First-principles data

| crystal | space group | system | functional | band gap of the HSE06 run from which G0W0 starts [eV] |
|---|---|---|---|---|
| FeMoF6 | R-3 | start: HSE06 | DFT (HSE06) | 1.99 |
| cubic perovskite AgNiF3 | - | start: HSE06 | DFT (HSE06) | 3.61 |
| triclinic CuMn(CO3)2 | P-1, no. 2 | start: HSE06 | DFT (HSE06) | 2.67 |
| rhombohedral NiCoF6 | R-3, no. 148 | start: HSE06 | DFT (HSE06) | 2.61 |
| orthorhombic CdMn2O3 | Immm, no. 71 | - | DFT (HSE06) | 1.41 |
| perovskite potassium vanadium trifluoride | Pm-3m, no. 221 | - | DFT (HSE06) | 3.67 |
| FeCrO4 | I-4 | start: HSE06 | DFT (HSE06) | 1.57 |
| calcite-type vanadium borate | - | start: HSE06 | DFT (HSE06) | 2.83 |